In$_2$Ag$_6$Au$_3$ [C2/m] by MS1 (remark: doubtful: it includes the strain energy of another functional's geometry) -> formation enthalpy -0.1 eV/atom
In$_5$PAs$_4$ [R-3m] by PET-OMAD-S (machine-learned potential) -> formation enthalpy -0.1 eV/atom